DFT results

TiNbC₂ (P4/mmm); PBE+rVV10L; V/N: 11 A^3/atom
Sr2LaNbO6 (Pmm2); MACE-MPA-0 (machine-learned potential); lowest ω_opt(Γ) (< 0 if imaginary): -86.23 cm-1
Mo2S2SeTe (P3m1), +2% uniaxial strain along [0001], other dimensions held; PBE0@PBE; calculated band gap: 1.6 eV
Gd₂In (P6₃/mmc); PBE (remark: doubtful); electronic DOS in a window of about ±0.2 eV centered on the Fermi energy: 0.979 states/eV per atom; spin polarization near EF: 40.04 %
In2GaNAs2 (P3m1); PBEsol; lowest ω_opt(Γ) (< 0 if imaginary): 35.86 cm-1
ZrTa (P-3m1); rSCAN; formation energy: 0.3 eV/atom
In2Ga3N5 (R3m), -1.2% biaxial strain in the (0001) plane; PBEsol; energy difference ΔE with respect to the unstrained lattice: 4.103 meV per atom; mean biaxial stress (tension positive): -4.122 GPa
SnCuO2, sheet; r²SCAN; density of states at the Fermi energy: 0.210 states/eV per atom